DFT results

formula  space group  theory  result
B4C4CaMg  P4/nbm, no. 125  r2SCAN+rVV10  ρ_calc 2.65 g/cc; energy above the lowest-energy combination of other phases 72 meV per atom; E_coh 6.27 eV atom⁻¹
Na2BeSiSe4  I-4  HISS  computed electronic band gap at the HISS level 4.16 eV; computed HISS minimum direct gap minus fundamental gap 0.00 eV